Relaxed structures from a DFT study of Os on Zr's site in ZrO2 (P21/c)

They can include metastable forms, forms that only their symmetry keeps from distorting, and reference structures, such as a clean host or a free molecule. Many lattices were held, and may come from another functional. Learned potentials proposed many of the starting structures, and made any amorphous part.

A supercell with the defect (96 O, 1 Os and 47 Zr atoms, charge -2), relaxed in r2SCAN:
144
Lattice="-4.2917 -10.4497 -5.2508 4.2917 -10.4497 5.2508 -11.1685 5.2249 5.2802" pbc="T T T"
Zr -3.401 -10.275 -3.749
O -4.964 -9.117 -2.737
O -4.512 -11.765 -2.451
O -4.484 -6.581 -2.506
O -2.617 -14.756 -1.833
O -7.796 -9.567 -1.791
O -2.611 -9.557 -1.826
O -2.609 -4.349 -1.848
Zr -6.073 -10.668 -1.497
Zr -6.035 -5.435 -1.521
Zr -3.822 -13.271 -1.1
Zr -3.808 -8.074 -1.11
Zr -8.971 -8.049 -1.085
O -2.125 -17.365 -0.773
O -7.269 -12.175 -0.783
O -2.113 -12.147 -0.78
O -2.104 -6.952 -0.791
O -12.395 -6.946 -0.777
O -7.248 -6.939 -0.795
O -0.256 -19.703 -0.137
O -5.392 -14.389 -0.12
O -0.242 -14.415 -0.119
O -10.529 -9.182 -0.095
O -5.393 -9.174 -0.112
O -0.233 -9.164 -0.11
O -10.54 -3.967 -0.105
O -0.239 -3.981 -0.133
O -5.378 -3.942 -0.118
O -10.063 -6.5 0.145
O -4.91 -6.488 0.119
O -4.937 -11.719 0.153
O -3.046 -13.951 0.802
O -8.197 -8.725 0.818
O -3.062 -8.738 0.809
O -13.357 -3.55 0.808
O -8.202 -3.506 0.819
O -3.027 -3.495 0.774
Zr -1.338 -18.108 1.095
Zr -6.507 -12.861 1.118
Zr -1.313 -12.818 1.11
Zr -11.65 -7.618 1.131
Zr -6.479 -7.614 1.11
Zr -1.323 -7.64 1.116
Zr -11.661 -2.412 1.12
Zr -6.473 -2.396 1.106
Zr -1.317 -2.323 1.058
Zr 0.903 -15.472 1.512
Zr -4.228 -15.445 1.535
Zr -9.404 -10.224 1.546
Zr -4.253 -10.236 1.54
Zr -9.403 -5.011 1.542
Zr -4.235 -4.988 1.504
Zr 0.895 -4.984 1.512
Zr -4.255 0.231 1.535
Zr 1.052 -10.223 1.686
O -2.515 -16.553 1.835
O -7.694 -11.354 1.838
O -7.675 -6.109 1.825
O -2.536 -6.115 1.821
O -7.68 -0.896 1.84
O -2.542 -0.871 1.84
O -2.546 -11.358 1.853
O -12.81 -6.125 1.88
O -5.813 -14.335 2.517
O -0.646 -14.323 2.499
O -10.97 -9.1 2.536
O -5.823 -9.108 2.512
O -0.736 -9.092 2.539
O -10.97 -3.892 2.531
O -5.816 -3.886 2.509
O -0.663 -3.855 2.497
O -5.833 1.352 2.534
O -5.338 -6.566 2.744
O -0.207 -6.54 2.748
O -5.353 -17.011 2.767
O -10.502 -11.776 2.773
O -5.363 -11.797 2.772
O -0.192 -11.775 2.765
O -10.477 -6.561 2.779
O -10.499 -1.357 2.773
O -5.355 -1.342 2.76
O -8.64 -14.775 3.425
O -3.472 -14.775 3.441
O -8.631 -9.56 3.423
O -3.494 -9.567 3.444
O -8.631 -4.34 3.448
O -3.481 -4.315 3.412
O -8.633 0.908 3.434
O 1.567 -9.483 3.579
Zr -6.933 -15.896 3.742
Zr -1.752 -10.655 3.742
Zr -6.92 -5.463 3.741
Zr -1.775 -5.424 3.722
Zr -6.932 -0.203 3.747
Zr -12.083 -10.678 3.764
Zr -6.945 -10.7 3.752
Zr -12.052 -5.441 3.787
Zr -12.069 -0.241 3.762
Zr 0.556 -13.242 4.139
Zr -4.675 -8.061 4.148
Zr -9.894 -13.345 4.181
Zr -4.676 -13.281 4.168
Zr -9.833 -8.057 4.18
Zr 0.412 -8.014 4.19
Zr -9.841 -2.849 4.185
Zr -4.693 -2.84 4.164
Zr -9.878 2.437 4.18
O 2.236 -12.132 4.404
O -8.082 -6.994 4.43
O -8.142 -12.183 4.478
O -2.97 -12.161 4.471
O -2.962 -6.942 4.451
O -8.13 -1.704 4.468
O -6.231 -9.218 5.134
O -6.261 -3.97 5.137
O -1.147 -9.168 5.174
O -10.936 -11.748 5.397
O -5.788 -11.745 5.4
O -0.628 -11.706 5.383
O -10.927 -6.504 5.409
O -5.769 -6.514 5.372
O -0.655 -6.462 5.397
O -10.926 -1.281 5.407
O -5.778 -1.269 5.385
O -10.76 3.782 5.581
O -9.024 -8.831 6.018
O -3.928 -8.721 6.068
O 1.174 -8.659 6.135
O -9.043 -3.503 6.074
O -3.924 -3.525 6.056
O -9.013 1.659 6.055
Zr -7.298 -7.698 6.362
Zr -2.215 -7.607 6.381
Zr -7.353 -2.354 6.371
Zr -5.097 -10.248 6.802
Zr -5.168 -5.026 6.812
O -8.61 -6.352 6.996
O -8.56 -11.388 7.116
O -3.405 -6.109 7.088
O -8.566 -0.9 7.122
O -6.709 -3.812 7.745
O -6.68 -9.141 7.78
O -6.165 -6.567 8.004
Os -7.915 -5.345 8.649
